Calculated properties

According to r²SCAN+rVV10, the 8-formula-unit SrTiO3 perovskite supercell with 6 Ca substituted for Sr and 6 Zr for Ti (single stress-free SQS cell, P1, axes a_pc ≤ b_pc ≤ c_pc) (remark: this method missed its lab check; the perovskite cell's tilts and polarity may come from its cation order; the cell is polar, so this may be a frozen ferroelectric's response; omits the quantum motion that keeps real SrTiO3 non-polar) has a soft-mode frequency along a of 73 cm-1, a soft-mode frequency along b of 195 cm-1, a soft-mode frequency along c of 188 cm-1, a soft-mode share of the ionic permittivity along a of 0.25, a soft-mode share of the ionic permittivity along b of 0.13 and a soft-mode share of the ionic permittivity along c of 0.09.
At the DFT-PBEsol level, Ruddlesden-Popper Ba3Hf2O7 ((001) film at -2% biaxial strain, space group Ccce, the ideal Ruddlesden-Popper cell's axes a ≤ b) (remark: the same calculation in r2SCAN+rVV10 missed its lab check; r2SCAN+rVV10 missed a lab check of how strain shifts anatase's soft mode) shows a soft-mode frequency along a of 114 cm-1, a soft-mode frequency along b of 114 cm-1, a soft-mode frequency along c of 133 cm-1, a soft-mode share of the ionic permittivity along a of 0.15, a soft-mode share of the ionic permittivity along b of 0.15 and a soft-mode share of the ionic permittivity along c of 0.23.
At the r²SCAN+rVV10 level, 16-formula-unit rock-salt MgO supercell with 1 Ge_Mg and 1 V_Mg (lowest-energy configuration found, zero stress, space group I4/mmm, pseudocubic axes with a ≤ b ≤ c) (remark: this method missed its lab check) shows a soft-mode frequency along a of 354 cm-1, a soft-mode frequency along b of 354 cm-1, a soft-mode frequency along c of 422 cm-1, a soft-mode share of the ionic permittivity along a of 0.27, a soft-mode share of the ionic permittivity along b of 0.27 and a soft-mode share of the ionic permittivity along c of 0.53.
At the r²SCAN+rVV10 level, (Ga, P) co-doped rutile TiO2 with 1 Ga and 1 P on Ti sites in 16 formula units (most stable ordering identified (P1), optimized at zero stress, undistorted rutile axes labeled so that a ≤ b) (remark: this method missed its lab check; the rutile cell can't hold a distortion that may lower it; the cell is polar, so this may be a frozen ferroelectric's response; undoped rutile TiO2 comes out much too soft) shows a soft-mode frequency along a of 69 cm-1, a soft-mode frequency along b of 75 cm-1, a soft-mode frequency along c of 69 cm-1, a soft-mode share of the ionic permittivity along a of 0.21, a soft-mode share of the ionic permittivity along b of 0.26 and a soft-mode share of the ionic permittivity along c of 0.31.
At the r²SCAN+rVV10 level, a perovskite CaTiO3 supercell of 8 formula units with 1 Ca replaced by Bi and another 1 by Li (lowest in energy of the configurations tested, no applied stress, space group Pm, referred to pseudocubic axes a ≤ b ≤ c) (remark: this method missed its lab check; the perovskite cell's tilts and polarity may come from its cation order; the cell is polar, so this may be a frozen ferroelectric's response) shows a soft-mode frequency along a of 56 cm-1, a soft-mode frequency along b of 68 cm-1, a soft-mode frequency along c of 68 cm-1, a soft-mode share of the ionic permittivity along a of 0.35, a soft-mode share of the ionic permittivity along b of 0.16 and a soft-mode share of the ionic permittivity along c of 0.13.
According to r²SCAN+rVV10, anatase TiO2 with 1 B for Ti and 1 interstitial H in 16 formula units (lowest arrangement found, stress-free, space group P1, the ideal anatase cell's axes a ≤ b) (remark: this method missed its lab check) has a soft-mode frequency along a of 261 cm-1, a soft-mode frequency along b of 262 cm-1, a soft-mode frequency along c of 337 cm-1, a soft-mode share of the ionic permittivity along a of 0.39, a soft-mode share of the ionic permittivity along b of 0.22 and a soft-mode share of the ionic permittivity along c of 0.36.
At the r²SCAN+rVV10 level, GdScO3 (perovskite) (epitaxial (110) film, in-plane biaxial strain of -2%, orthorhombic Pnma, pseudocubic cell with a ≤ b) (remark: this method missed its lab check; r2SCAN+rVV10 missed a lab check of how strain shifts anatase's soft mode) shows a soft-mode frequency along a of 172 cm-1, a soft-mode frequency along b of 172 cm-1, a soft-mode frequency along c of 131 cm-1, a soft-mode share of the ionic permittivity along a of 0.27, a soft-mode share of the ionic permittivity along b of 0.27 and a soft-mode share of the ionic permittivity along c of 0.64.
According to DFT-PBEsol, (V, Li) co-doped rutile TiO2 with 3 V and 1 Li on Ti sites in 16 formula units (most stable ordering identified (P1), optimized at zero stress, undistorted rutile axes labeled so that a ≤ b) (remark: the same calculation in r2SCAN+rVV10 missed its lab check; functionals disagree on whether it's polar; the cell is polar, so this may be a frozen ferroelectric's response; undoped rutile TiO2 comes out much too soft) has a soft-mode frequency along a of 61 cm-1, a soft-mode frequency along b of 61 cm-1, a soft-mode frequency along c of 90 cm-1, a soft-mode share of the ionic permittivity along a of 0.16, a soft-mode share of the ionic permittivity along b of 0.19 and a soft-mode share of the ionic permittivity along c of 0.28.
According to r²SCAN+rVV10, a perovskite BaZrO3 supercell of 8 formula units with 1 Zr replaced by Mg and another 2 by Nb (lowest-energy configuration found, zero stress, space group P4/m, pseudocubic axes with a ≤ b ≤ c) (remark: this method missed its lab check; its symmetry isn't settled) has a soft-mode frequency along a of 109 cm-1, a soft-mode frequency along b of 84 cm-1, a soft-mode frequency along c of 84 cm-1, a soft-mode share of the ionic permittivity along a of 0.45, a soft-mode share of the ionic permittivity along b of 0.13 and a soft-mode share of the ionic permittivity along c of 0.13.
According to DFT-PBEsol, a (111)-stacked superlattice of perovskite-structured SrZrO3 and BaZrO3 (1 and 1 cation planes in turn, stress-free, space group Pmn21, pseudocubic axes a ≤ b ≤ c) (remark: the same calculation in r2SCAN+rVV10 missed its lab check; the cell is polar, so this may be a frozen ferroelectric's response) has a soft-mode frequency along a of 110 cm-1, a soft-mode frequency along b of 117 cm-1, a soft-mode frequency along c of 117 cm-1, a soft-mode share of the ionic permittivity along a of 0.19, a soft-mode share of the ionic permittivity along b of 0.11 and a soft-mode share of the ionic permittivity along c of 0.11.
At the DFT-PBEsol level, perovskite CaTiO3 with 2 substitutional Er_Ti and 1 V_O in 8 formula units (lowest-energy configuration found, zero stress, space group P1, pseudocubic axes with a ≤ b ≤ c) (remark: the same calculation in r2SCAN+rVV10 missed its lab check; the cell is polar, so this may be a frozen ferroelectric's response) shows a soft-mode frequency along a of 145 cm-1, a soft-mode frequency along b of 97 cm-1, a soft-mode frequency along c of 78 cm-1, a soft-mode share of the ionic permittivity along a of 0.09, a soft-mode share of the ionic permittivity along b of 0.05 and a soft-mode share of the ionic permittivity along c of 0.07.
At the r²SCAN+rVV10 level, (In, Ta) co-doped rutile TiO2 with 1 In and 1 Ta on Ti sites in 16 formula units (minimum-energy configuration among those examined, no residual stress, sp. gr. Cm, rutile parent-cell axes (a ≤ b)) (remark: this method missed its lab check; the rutile cell can't hold a distortion that may lower it; functionals disagree on how polar it is; the cell is polar, so this may be a frozen ferroelectric's response; undoped rutile TiO2 comes out much too soft) shows a soft-mode frequency along a of 35 cm-1, a soft-mode frequency along b of 35 cm-1, a soft-mode frequency along c of 50 cm-1, a soft-mode share of the ionic permittivity along a of 0.36, a soft-mode share of the ionic permittivity along b of 0.36 and a soft-mode share of the ionic permittivity along c of 0.68.